{"formula": "ZnGaInO4", "sg": "R3m", "case": "under biaxial strain of +1% in the (0001) plane", "xc": "DFT-PBE", "conduction-band effective mass [mₑ]": 0.19, "experiment": "unstrained ZnGaInO4 (amorphous): electron mass 0.34 m_e"}
{"formula": "Sr2BiNbO6", "sg": "Amm2", "xc": "DFT-PBE", "conduction-band effective mass [mₑ]": 1.36}
{"formula": "Al2YLaO6", "sg": "I-42m", "case": "under biaxial strain of -1.5% in the (001) plane, other dimensions fixed", "xc": "AM05", "conduction-band effective mass [mₑ]": 0.59}
{"formula": "Cs2ScTlCl6", "sg": "Fm-3m", "case": "+0.8% biaxial strain in the (001) plane", "xc": "DFT-PBEsol", "conduction-band effective mass [mₑ]": 1.61}
{"formula": "cubic perovskite RbZnF3", "sg": "Pm-3m", "case": "+1.5% biaxial strain in the (111) plane", "xc": "WC+SOC", "conduction-band effective mass [mₑ]": 0.41}
{"formula": "GeC", "sg": "P63/mmc", "xc": "PBE+D3(BJ)", "conduction-band effective mass [mₑ]": 0.49}
{"formula": "BiSbSe3", "case": "two-dimensional crystal", "xc": "DFT (r2SCAN)", "conduction-band effective mass [mₑ]": 0.13}
{"formula": "ordered Sn0.2Ge0.1Si0.7", "sg": "Cm", "xc": "DFT-PBEsol", "remark": "doubtful: the gap is so narrow that the bands may be inverted", "conduction-band effective mass [mₑ]": 0.27}
{"formula": "Si", "sg": "I-43m", "case": "0.5 GPa", "xc": "DFT-PBE", "conduction-band effective mass [mₑ]": 0.67, "experiment": "Si (phase not stated) at ambient pressure: electron mass 0.19 m_e (light electrons (smaller of two masses))"}
{"formula": "KLaTi2O6", "sg": "Amm2", "case": "+3.6% shear strain between [001] and [100]", "xc": "DFT-PBE", "conduction-band effective mass [mₑ]": 1.03}
{"formula": "ZrSnSi2O8", "sg": "I-4m2", "xc": "DFT-PBE", "conduction-band effective mass [mₑ]": 0.41}
{"formula": "AuCsBr2Cl", "sg": "Cm", "xc": "DFT-PBEsol", "remark": "doubtful: the gap is so narrow that the bands may be inverted", "conduction-band effective mass [mₑ]": 0.11}
{"formula": "InCdScO4", "sg": "R3m", "case": "7.5 GPa", "xc": "DFT-PBEsol", "conduction-band effective mass [mₑ]": 0.25}
{"formula": "ZrSc2SrO6", "sg": "R32", "xc": "DFT (r2SCAN)", "conduction-band effective mass [mₑ]": 0.76}
{"formula": "AlGaIn2As3P", "sg": "Cm", "case": "under biaxial strain of +2.4% in the (001) plane, other dimensions fixed", "xc": "DFT-PBEsol", "remark": "doubtful: the gap is so narrow that the bands may be inverted", "conduction-band effective mass [mₑ]": 0.02}
{"formula": "ordered AlSe0.5S0.5", "sg": "P-6m2", "xc": "PBE+D3", "conduction-band effective mass [mₑ]": 0.77}
{"formula": "WSnO5", "sg": "Pm", "xc": "TPSS", "remark": "doubtful", "conduction-band effective mass [mₑ]": 0.47}
{"formula": "ordered Ga0.5Al0.5N", "sg": "Cm", "case": "under biaxial strain of -1.2% in the (100) plane", "xc": "GLLB-SC", "conduction-band effective mass [mₑ]": 0.26}
{"formula": "ordered Ge0.5Si0.5O2", "sg": "Cmmm", "xc": "DFT-PBE", "conduction-band effective mass [mₑ]": 0.32}
{"formula": "AlBN2", "sg": "P-6m2", "case": "at 6 GPa", "xc": "PW91", "conduction-band effective mass [mₑ]": 0.53}
{"formula": "Si2GeO6", "sg": "C2", "xc": "DFT (LDA)", "conduction-band effective mass [mₑ]": 0.53}
{"formula": "MoVTaO8", "sg": "Cm", "case": "ε = +2% along [001], all other strain components zero", "xc": "DFT-PBEsol", "conduction-band effective mass [mₑ]": 1.18}
{"formula": "TiHfSr2O6", "sg": "Pmm2", "case": "uniaxial strain ∥ [100]: +1.5%", "xc": "revPBE", "conduction-band effective mass [mₑ]": 1.35}
{"formula": "ZrGeSiO6", "sg": "P2", "xc": "DFT-PBEsol", "conduction-band effective mass [mₑ]": 0.74}
{"formula": "Zn5MgO6", "sg": "Cm", "case": "under biaxial strain of -0.75% in the (001) plane", "xc": "DFT-PBEsol", "conduction-band effective mass [mₑ]": 0.20}
{"formula": "Cu7InO4", "sg": "P2/m", "xc": "DFT-PBE", "remark": "doubtful: the gap is so narrow that the bands may be inverted", "conduction-band effective mass [mₑ]": 0.20}
{"formula": "wurtzite GaP", "sg": "P63mc", "case": "+0.75% biaxial strain in the (0001) plane", "xc": "DFT (r2SCAN)", "conduction-band effective mass [mₑ]": 0.19, "experiment": "unstrained GaP (zincblende, F-43m): electron mass 0.34 m_e"}
{"formula": "ordered InCl0.75Br0.25", "sg": "P4/mmm", "case": "1.5 GPa", "xc": "optB88-vdW", "remark": "doubtful", "conduction-band effective mass [mₑ]": 0.17}
{"formula": "Pt2AlAuF12", "sg": "P-1", "xc": "DFT (r2SCAN)", "remark": "doubtful", "conduction-band effective mass [mₑ]": 3.60}
{"formula": "BaH2GeO4", "sg": "I-42d", "case": "lattice fixed to that of SrH2GeO4", "xc": "DFT (r2SCAN)", "conduction-band effective mass [mₑ]": 0.43}
{"formula": "NbAlCa2O6", "sg": "P4/mmm", "xc": "DFT-PBE", "remark": "doubtful", "conduction-band effective mass [mₑ]": 0.41}
{"formula": "SnHfCa2O6", "sg": "Fm-3m", "case": "lattice fixed to that of Sr2HfSnO6", "xc": "DFT-PBE", "conduction-band effective mass [mₑ]": 0.35}